formula & space group & case & method & remark & result \\
\hline
pristine Ru(0001) slab & - & band of the C-H stretch of CH bonded to two C and two Ru (one mode per cell) at the reacting site after the step RuCp2 → Ru(C5H5)* + C5H5*, 1.0 nm² cell & r²SCAN+rVV10 & not checked against measurements; the product may have lower forms & absolute IR intensity A per cell (E-field perpendicular to the surface) 0.0 km/mol \\
β-Si$_{3}$N$_{4}$(0001) surface with 6.0 Cl atoms and 6.0 NH groups per nm² & - & etch step (*N)2SiCl2 + HF(g) → (*N)SiCl2F + *NH (HF breaking the Si-N back bond; once the site has reacted with 1 HCl; the site also has a dative bond to *NH2), 1.50 nm² cell & HSE06-D3(BJ)//r²SCAN+rVV10 with a ωB97M-V cluster correction & r2SCAN+rVV10 missed its lab check on barriers; a barrierless path may exist; includes the relief of any strain from the step before & activation barrier relative to the adsorbed reactants 0.49 eV; transition state energy E$_{TS}$ referenced to the free reactants 0.64 eV; E$_{a}$,overall (largest value of later-state energy minus earlier-state energy) 0.64 eV \\
reaction Cu(P(CH3)3)(acac)* → Cu(P(CH3)3)* + acac* on Al-terminated θ-CuAl2(001) precovered with 8.2 O per nm² & - & 1.83 nm² cell, acac: acetylacetonate & RPBE//rev-vdW-DF2 & the layer has a lower arrangement that the search missed; the saddle has no imaginary mode on a rigid slab; the surface itself rearranges; counts from the reactant's rearranged layer; the search may have missed a lower arrangement of the layer; the saddle is mainly another motion than the bond's breaking; it binds differently on the clean surface; the clean surface's cell may differ in width; the clean surface's value is doubtful & transition-state destabilisation relative to the clean surface, both energies referenced to the gas (positive = less stable) 0.54 eV \\
amorphous In-Ga oxide (In:Ga = 1:1) & - & Ga atom (bonded to 4 O; 3.56 Å from the defect) at an O vacancy (charge +2; the missing O was bonded to 4 In; nearest metals In at 2.1 Å, In at 2.2 Å, In at 2.2 Å, In at 2.2 Å and Ga at 3.4 Å) & DFT-r2SCAN & such values missed their lab check; a learned potential made the glass & ⁷¹Ga quadrupole coupling constant (C_Q) 29.5 MHz; EFG asymmetry parameter η 0.18 \\
GaN (wurtzite), Zn content 16.7% and Hf content 16.7% of cation sites & - & (0001) film at -2% biaxial strain, one quasi-random Ga32Zn8Hf8N48 cell, uniform polarization reversal through the layered hexagonal structure & DFT (LDA) & not checked against measurements & transition-state energy for polarization switching, relative to the initial polar state 473.3 meV per formula unit; reaction energy of polarization switching, E$_{final}$ − E$_{initial}$, without dopant rearrangement -3.9 meV per formula unit; P$_{s}$ along c (ΔP/2) 135.6 μC/cm² \\
InAs & F-43m & under a constant hydrostatic tension of 2 GPa, in tension along [100], other stresses relaxed, stress and strain counted from the hydrostatic state & DFT-r2SCAN & - & transverse strain ε$_{⊥}$ orthogonal to [010] and the load under an applied tensile strain of 1% -0.3 %; transverse strain ε$_{⊥}$ orthogonal to [010] and the load under an applied tensile strain of 2.5% -0.8 %; transverse strain ε$_{⊥}$ orthogonal to [010] and the load under an applied tensile strain of 5% -1.5 %; transverse strain ε$_{⊥}$ orthogonal to [010] and the load under an applied tensile strain of 7.5% -2.2 %; transverse strain ε$_{⊥}$ orthogonal to [010] and the load under an applied tensile strain of 10% -2.7 %; transverse strain ε$_{⊥}$ orthogonal to [010] and the load under an applied tensile strain of 12.5% -3.2 % \\
single Cl atom adsorbed on monolayer WS$_{2}$ & - & - & HSE06//r²SCAN+rVV10 & the same calculation in r2SCAN+rVV10 missed its lab check on barriers & lowest hopping diffusion barrier 0.272 eV \\
hafnium silicate & I4$_{1}$/amd, tetragonal & Y-on-Hf substitution, net spin 1 μB at charge 0 and 0 μB at charge -1 & DD-r²SCAN & such values missed their lab check & E(q = 0, R$_{eq}$ of q = -1) − E(q = 0, R$_{eq}$ of q = 0) 0.85 eV; S$_{HR}$ in charge state 0, from the geometry of charge state -1 23; energy of the effective phonon mode at charge 0, 1D configuration coordinate for the 0/-1 transition 28 meV; E(q = -1, R$_{eq}$ of q = 0) − E(q = -1, R$_{eq}$ of q = -1) 1.76 eV; S$_{HR}$ in charge state -1, from the geometry of charge state 0 48; energy of the effective phonon mode at charge -1, 1D configuration coordinate for the 0/-1 transition 32 meV \\